Task: estimate the r²SCAN result for Al2InP3 (P6322).
Answer: lattice parameter a 6.405 Å, unit-cell parameter c 6.022 Å, density 4.062 g/cc, mean nearest-neighbor separation 2.579 Å, shortest Al–neighbor distance in the first coordination shell 2.545 Å and longest center-to-vertex distance in the Al coordination polyhedron 2.647 Å